Formula, Case, Method, Remark, Segregation energy from the film's middle (negative if favorable) [eV per Ga]
a free-standing (101) film of 6 cation layers cut from anatase (I41/amd) TiO2, "2×1 cell, bare, doped with 2 Ga for Ti and 1 O vacancy per 39 Å² cell, dopants in the second cation layer", PBEsol on r²SCAN+rVV10 geometries, the same calculation in r2SCAN+rVV10 missed its lab check, -0.002